Simulation summary

HfPtVS6 (P312) was studied in v2-sregTM, where its magnetization M equals 0.11 μB/atom.
Within MGGAC, ScCr2AlO6 (R3) (-0.8% axial strain in the [0001] direction) is found to have a magnetization M of 0.60 μB/atom.
Ti3CrTe6 (R-3) was studied in r²SCAN, where its magnetization M equals 0.60 μB/atom.
Within r²SCAN, VAlO3 (P63/mmc) (moments aligned in the same direction) is found to have a magnetization M of 0.40 μB/atom.
Within HSE, NiAg2Mn2O6 (R3) is found to have a magnetization M of 0.18 μB/atom.
Within PBEsol+SOC, Fe7Al2 (P-3m1) is found to have a magnetization M of 1.55 μB/atom.
K4RuO4 (C2/m) was studied in r²SCAN, where its magnetization M equals 0.22 μB/atom.
Fe2WCSn (P4/mmm) ((001) in-plane biaxial strain of +2%, no out-of-plane cell relaxation) was studied in GGA-PBEsol, where its magnetization M equals 0.73 μB/atom.